Calculated properties

## Ni2Al2Si (01-12) (space group P-3m1), nonmagnetic calculation
r²SCAN results
work function φ: 4.87 eV

## PbCu16Cd8Si7Te8S24 (space group Cm)
r²SCANh results
volume: 21.5 Å³/atom

## Ca3Nb4O12Cl2 (space group C2/c), (100) surface
r²SCAN results
IP: 8.36 eV

## Al2SnO4 (100) (space group Ama2)
r²SCAN results
surface formation energy: 0.95 J m⁻²

## Li2Ni23O24 (space group P2/m), gap: HSE06, wavelength: 589, thickness: 500
r²SCAN+U with independent particles and HSE06's gap, at 589 nm results
n at 589 nm (for ħω < direct Eg): 2.22
Δn at 589 nm (for hν < direct Eg): 0.013

## SmIrIn (space group P-62m), (11-21) surface
RPBE results
Ead of C using RPBE: 2.52 eV

## TiPt5Si (001) (space group I4/mmm)
RPBE results
E_ads of CO (RPBE): -0.90 eV

## BiAlO3 (space group Pnma)
HSE results
computed band gap Eg: 3.52 eV

## Li2HfO3 (space group C2/m)
r²SCAN results
enthalpy of formation: -2.97 eV atom⁻¹
experiment: Li2HfO3 (monoclinic, C2/c): formation enthalpy -1774 kJ/mol (298 K)

## SrLaAlO4 (space group Cmcm)
DD-r²SCANH with spin-orbit coupling results
computed band gap Eg: 5.64 eV

## KBa3Ir2Ta2O12 (space group Pn-3m)
GGA-PBEsol results
calculated density: 8.98 g/cm^3
energy above the lowest-energy combination of other phases: 15 meV/atom
density of states at the Fermi level: 0.44 per eV per atom

## Fe2W3O12 (space group R-3)
r²SCAN+U results
computed band gap Eg: 3.07 eV

## Mo3Sb (310) (space group Pm-3n)
GGA-PBEsol results
surface formation energy: 2.08 J m⁻²

## NOF (space group P212121)
HSE results
computed min. direct gap: 5.15 eV

## Li2CdSnTe4 (space group I-42m)
DD-r²SCANH with spin-orbit coupling results
bandgap difference (lowest direct − fundamental, DD-r2SCANH): 0.02 eV

## double perovskite Ba2DySbO6
r²SCAN results
calculated density: 7.25 g/cm^3
energy above the lowest-energy combination of other phases: -111 meV/atom
experiment: density 7.259 g/cm³ (cubic)

## RbHTe2O6F2 (01-1) (space group P1)
r²SCAN+rVV10 results
remark: may be polar
surface formation energy: 0.38 J m⁻²

## Cs2B3C13 (space group P6/mmm)
r²SCAN results
G: 56 GPa
Young's modulus: 140 GPa

## LiBaGa2AlN4 (space group I4/m)
r²SCAN+rVV10 results
computed min. direct gap: 2.63 eV

## WGe (space group P4/nmm)
r²SCAN results
G: 151 GPa
Young's modulus: 368 GPa

## Ti4MoB2HTe (space group I4/mcm)
r²SCAN results
computed band gap Eg: 0.00 eV

## NaDyO2 (10-14) (space group R-3m), against: CdTe
HSE06, as a correction to r²SCAN+rVV10 results
remark: about 2.2 eV less on a face of like energy; 4f levels left out
IP_HSE06: 5.63 eV
depth of the HSE06 conduction band minimum below the vacuum level: -0.32 eV

## Mg4HfO6 (space group C2)
r²SCAN results
enthalpy of formation: -3.12 eV atom⁻¹

## Pd3Bi2S2 (space group I213)
r²SCAN results
net magnetic moment μ: 0.00 μB/atom